Computed values

## V9Ir (space group #12), (010)-oriented surface, 6.3 Å film
HSE06 results
remark: doubtful: it includes the strain energy of another functional's geometry
surface energy γ: 3.00 J m-2

## Cd2Hg2ZnS5 (space group Cm), (010) surface, 4.1 Å film
GGA-PBEsol results
surface energy γ: 0.29 J m-2

## Mn5ZnGa4 (space group P4/mmm), (110) surface, 7.6 Å film
GGA-PBEsol results
surface energy γ: 1.77 J m-2

## Ti2Nb (space group #139), (001)-oriented surface, 8.7 Å film
GGA-PBEsol results
surface energy γ: 1.74 J m-2

## SrNiGe3 (space group #107), (100)-oriented surface, 6.5 Å film
GGA-PBEsol results
surface energy γ: 0.93 J m-2

## MgSO4 (magnesium sulfate) (space group #82), (100)-oriented surface, 5.2 Å film
PET-OMAD-S (machine-learned potential) results
surface energy γ: 0.28 J m-2

## K4NaAt5 (space group R-3m), (11-20) surface, 7.5 Å film
PET-MAD-S 1.6 (machine-learned potential) results
surface energy γ: 0.18 J m-2

## TlCrOsO6 (space group #149), (11-20)-oriented surface, 10.2 Å film
r²SCAN results
remark: doubtful: it includes the strain energy of another functional's geometry
surface energy γ: 0.18 J m-2

## Ti4AlSiC2 (space group #187), (11-20)-oriented surface, 4.5 Å film
r²SCAN results
surface energy γ: 2.54 J m-2

## Y2ScZn (space group #99), (110)-oriented surface, 12.1 Å film
HSE06 results
remark: doubtful: it includes the strain energy of another functional's geometry
surface energy γ: 1.06 J m-2

## KMg2Cd2As3 (space group #166), (11-20)-oriented surface, 8.8 Å film
PET-MAD-S 1.6 (machine-learned potential) results
surface energy γ: 0.55 J m-2

## SrAgBi (space group #129), (001)-oriented surface, 15.0 Å film
GGA-PBEsol results
surface energy γ: 0.34 J m-2

## YScSe2 (space group R3m), (11-20) surface, 9.6 Å film
LDA results
remark: doubtful: it includes the strain energy of another functional's geometry
surface energy γ: 1.13 J m-2

## GaAl2P2Sb (space group #8), (010)-oriented surface, 8.0 Å film
GGA-PBEsol results
surface energy γ: 0.74 J m-2

## Cu6Zn5Al (space group Cmmm), (010) surface, 18.9 Å film
r²SCAN+rVV10 results
surface energy γ: 1.63 J m-2

## Ti4MoC4 (space group #87), (100)-oriented surface, 10.1 Å film
r²SCAN results
surface energy γ: 2.64 J m-2